First-principles data

crystal  space group  system  functional  volume per atom [Å3/atom]
Na$_7$Lu$_8$AuS$_{16}$ (sodium lutetium gold sulfide)  C2/m  NM calculation  HSE06 hybrid DFT  21.9
ThCr2Si2-type Co$_2$Si$_2$Sr  -  -  DFT (PBEsol)  15.9